DFT results

| Formula | Symmetry | System | Theory | Remark | Result |
|---|---|---|---|---|---|
| θ-TaN | P-6m2 | (11-20) surface, 8.8 Å film | DFT-LDA | - | density of states within about 0.2 eV of the Fermi energy 0.522 states/eV per atom |
| Co1 Se4 Ti2 | C2/m | - | optB88-vdW | - | density of states within about 0.2 eV of the Fermi energy 0.620 states/eV per atom; spin polarisation in the vicinity of the Fermi level -13.21 %; largest local magnetic moment (spin contribution) 0.340 μ_B |
| Ag5 Pt1 | P4/mmm | - | rMS-RPBEl | - | density of states within about 0.2 eV of the Fermi energy 0.344 states/eV per atom |
| Ag1 Al1 La1 Y1(110) slab | F$\bar{4}$3m | slab thickness = 5.2 Å | MS-PBEl | doubtful | density of states within about 0.2 eV of the Fermi energy 1.256 states/eV per atom |